Compound & System & Functional & Remark & Stable charge across the gap of Si0.75Ge0.25 [e] \\
\hline
Si dangling bond (backed by three O) with Al in place of the Si near the interface of SiO2 on Si0.75Ge0.25(110) strained to Si & in the amorphous SiO$_2$, 4.3 Å away from interface 2 & DFT (r2SCAN) & one site in one model; shallow levels aren't counted & 0.00 \\